We ran r2SCAN meta-GGA on NbMo3C2N2 (P3m1) (+2.4% biaxial strain in the (0001) plane) and found that its density of states within about 0.2 eV of the Fermi energy is 0.288 states/eV per atom, its strain-induced change in total energy is 25.88 meV per atom and its average in-plane normal stress (+ tensile, − compressive) is 15.40 GPa.
We ran DFT (PBEsol) on rhombohedral As3 O12 Rb1 Sn2 (R-3) (constrained to the RbSn2P3O12 lattice) and found that its calculated VBM–CBM gap is 2.85 eV.
When tetragonal Mg1 Te3 Zn2 (P-4m2) (shear strain of +6.75% between the [100] and [001] directions) is calculated with DFT (PBEsol), the calculated minimum direct band gap is 1.257 eV.
When a two-dimensional structure of Nb1 S1 Se1 (constrained to the MoSSe lattice) is calculated with DFT (PBE) (remark: doubtful), the work function is 5.74 eV.